Calculated properties

tetragonal Pd8Te (I4/mmm, No. 139), -1% strain applied along the [001] axis by hybrid DFT (HSE06) → V/N 15.5 Å3/atom
trigonal TiPt2Se4Te2 (P-3m1, No. 164), uniaxial ε_[11-20] = +2%, ε⊥ = 0 by DFT-PBEsol → calculated VBM–CBM gap 0.00 eV
SrPt3Ga2 (P6/mmm) by hybrid DFT (HSE06) (remark: without LO-TO splitting) → highest phonon wavenumber at q = 0 (without LO–TO splitting) 241 cm-1
monoclinic ordered AuAlS0.5Se1.5 (C2, No. 5) by DFT (r2SCAN) → hole effective mass mh* harmonically averaged over directions 1.067 m_0, modulus of rigidity (Hill average) 15.43 GPa, VRH-averaged elastic modulus E 39.96 GPa, maximum phonon frequency at Γ (simulation cell) 392.4 cm-1, Poisson's ratio (Hill) 0.295, longitudinal sound speed in the polycrystalline material 2.904 km s⁻¹
trigonal SrLaPt2Ga2 (P-3m1, No. 164) by DFT (r2SCAN) → ΔEf -1.00 eV/atom
monoclinic Rb2KTlCl4 (P2/m, No. 10) by MACE-MPA-0 (machine-learned potential) → bulk elastic modulus 18 GPa
hexagonal LaCu2In3 (P6/mmm, No. 191) by DFT-PBEsol (remark: without LO-TO splitting) → highest phonon wavenumber at q = 0 (without LO–TO splitting) 218 cm-1
TaZnGaSi (I-4m2) by MACE-MPA-0 (machine-learned potential) → elastic tensor component C44 65.28 GPa, Poisson's ratio (Hill) 0.274, longitudinal sound speed in the polycrystalline material 4.958 km s⁻¹, polycrystalline transverse sound velocity 2.765 km s⁻¹, θD from the mean sound velocity 372.4 K